Calculated properties

Crystal; Symmetry; Method; Remark; Energy of mixing ΔE_mix (reference states: PdF₃ and PtF₃, both in space group P321) [meV atom⁻¹]
trigonal Pd₂PtF₉ (palladium platinum fluoride); P321; PET-MAD-S 1.6 (machine-learned potential); doubtful: the cell and its end members may not have kept one structure; -21.96
PdPt2F9; P321; PET-MAD-S 1.6 (machine-learned potential); doubtful: the cell and its end members may not have kept one structure; -72.29